Computed values

1. tetragonal NbRu (110) contact on hexagonal Na3As (0001): r²SCAN+rVV10 with HSE06 band edges (remark: this method failed a lab check: a barrier's change between two metals on one substrate) n-SBH -0.613 eV, p-SBH 1.33 eV
2. cubic TmIn3 (100) contact on cubic CaO (100): r²SCAN+rVV10 with HSE06 band edges (remark: this method failed a lab check: a barrier's change between two metals on one substrate; 4f levels left out) n-SBH 1.33 eV, p-SBH 3.99 eV
3. ZrSi2/AlAs (110) interface: r²SCAN with HSE06 band edges (remark: this method failed a lab check: a barrier's change between two contacts on one III–V crystal; this method failed a lab check: a barrier's change between two nitrides or other such compounds on Si or Ge) n-SBH 0.827 eV, p-SBH 1.17 eV
4. tetragonal IrO2 (100) contact on hexagonal AlN (11-20), fit 2: r²SCAN+rVV10 with HSE06 band edges (remark: this method failed a lab check: a barrier's change between two metals on one substrate) n-SBH 3.56 eV, p-SBH 2.08 eV
5. Cmcm YGe3(010) on F-43m BeSe(110): r²SCAN+rVV10 with HSE06 band edges (remark: this method failed a lab check: a barrier's change between two metals on one substrate) n-SBH 0.764 eV, p-SBH 2.57 eV
6. Na on InGaAs2(001): r²SCAN with HSE06 band edges (remark: this method failed a lab check: a barrier's change between two contacts on one III–V crystal; this method failed a lab check: a barrier's change between two nitrides or other such compounds on Si or Ge) n-SBH -0.268 eV, p-SBH 0.786 eV
7. P-3m1 Sc2C(01-11) on P63mc CdS(10-10): r²SCAN+rVV10 with HSE06 band edges (remark: this method failed a lab check: a barrier's change between two metals on one substrate) n-SBH -0.0521 eV, p-SBH 2.24 eV
8. hexagonal WC (11-20) contact on tetragonal Ba2OTe (001): r²SCAN+rVV10 with HSE06 band edges (remark: this method failed a lab check: a barrier's change between two metals on one substrate) n-SBH 0.421 eV, p-SBH 2.00 eV
9. cubic Al (111) contact on cubic Sr3BiN (110): r²SCAN+rVV10 with HSE06 band edges (remark: this method failed a lab check: a barrier's change between two metals on one substrate) n-SBH 0.821 eV
10. Fm-3m Al(100) on P4/nmm NaMgAs(001): r²SCAN+rVV10 with HSE06 band edges (remark: this method failed a lab check: a barrier's change between two metals on one substrate) n-SBH 0.663 eV, p-SBH 1.09 eV
11. monolayer HfSe2 on NiTe2: r²SCAN+rVV10 with HSE06 band edges (remark: this method failed a lab check: a barrier's change between two contacts, against spectra) n-SBH 0.247 eV, p-SBH 0.889 eV
12. Ag (001)/antifluorite-type Na2O (110) stack: r²SCAN+rVV10 with HSE06 band edges n-SBH 1.30 eV